First-principles data

Heusler Co2FeSi, In_Fe center, substituted fraction x = 1/8 | DFT-r2SCAN | substitution energy: 2.06 eV
HfTi4MoN6 (C2/m) | r2SCAN+D3(BJ)-ATM | volume: 9.9 Å³/atom
ordered Sc0.5In0.5N (P4mm), V_In^0 center (site 1 of 3), 48-atom supercell | DFT-r2SCAN (remark: doubtful: the moment doesn't fit the electron count, so bands are partly filled on this k-mesh) | calculated widest gap near the Fermi level: 0.298 eV | calculated gap between filled and empty levels: 0.000 eV
CdHg2Te3 (Pm), Au substituting for Cd (site 1 of 2), 1 in 4 | DFT-r2SCAN | substitution energy: 1.45 eV
PbGe4O9 (C2), neutral Ge vacancy (site 1 of 3), 28-atom cell | revM11 | net spin moment of the cell: 0.000 μB | largest spin moment on one atom: 0.389 μB
Sr2Ag3Zn4Sn (P-4m2), V_Ag^0 center (4-fold site), 30-atom supercell | BEEF-vdW | density of states within about 0.4 eV of the Fermi level: 0.451 states/eV per atom
magnesium cyanamide, slab cut parallel to the (11-20) plane, ~8 Å thick, outermost Mg replaced by Zn | DFT (LDA) | electron affinity: 3.07 eV
Sc6IrCo5 (Cmmm), (010) surface, 13.1 Å film | SevenNet-0 (machine-learned potential) | surface energy: 1.55 J/m2